{"formula": "hexagonal Ba1 C2 Mg1 O6", "sg": "P6₃/m", "xc": "DD-r²SCANH with spin-orbit coupling", "offset of the lowest direct gap above the band gap computed with DD-r²SCANH [eV]": 0.00}
{"formula": "hexagonal SrNiO3", "sg": "P63/mmc", "xc": "r²SCAN+rVV10", "calculated smallest direct gap [eV]": 1.83}
{"formula": "NaB2AsO6", "sg": "P-31c", "xc": "DFT (r2SCAN)", "V/N [A^3/atom]": 9.8}
{"formula": "hexagonal Be3 Hf1 Ni2", "sg": "P6/mmm", "case": "non-spin-polarized", "xc": "DFT (PBE)", "V/N [A^3/atom]": 11.2}
{"formula": "hexagonal Ba1 Se1", "sg": "P6₃/mmc", "expt.": "Ba1 Se1 (Fm-3m): cohesive energy = 800 kJ/mol (heats of formation)", "xc": "diffusion Monte Carlo on cohesion (with LDA's fixed nodes)", "atomisation energy per atom calculated with diffusion QMC [eV per atom]": 4.48}
{"formula": "orthorhombic Co1 Fe2 Ir1", "sg": "Imm2", "xc": "r²SCAN+rVV10", "theoretical density [g/cm^3]": 12.13, "E_hull (compound itself excluded from the hull) [meV atom⁻¹]": 57, "cohesion energy [eV per atom]": 5.76, "density of states at the Fermi level [per eV per atom]": 0.53}
{"formula": "Tl2HgBe2F8", "sg": "R-3m", "xc": "r²SCAN+rVV10", "formation energy per atom [eV per atom]": -2.63}
{"formula": "monoclinic Cr1 O6 U1", "sg": "C2", "xc": "r²SCAN+U", "net magnetization [μB/atom]": 0.00}
{"formula": "NaCuF6", "sg": "R-3", "xc": "DFT (r2SCAN)", "calculated E_gap [eV]": 1.27}
{"formula": "orthorhombic B4 Gd1 Os1", "sg": "Pbam", "xc": "DFT (r2SCAN)", "V/N [A^3/atom]": 10.3}
{"formula": "Ca3Mg", "sg": "Pm-3m", "xc": "DFT (PBE)", "net magnetization [μB/atom]": 0.00}
{"formula": "cubic TlCdF₃", "expt.": "density = 7.309 g/cm³ (perovskite (cubic), 298 K, X-ray)", "xc": "HSEsol", "calculated smallest direct gap [eV]": 5.40, "theoretical density [g/cm^3]": 7.38, "E_hull (compound itself excluded from the hull) [meV atom⁻¹]": 8}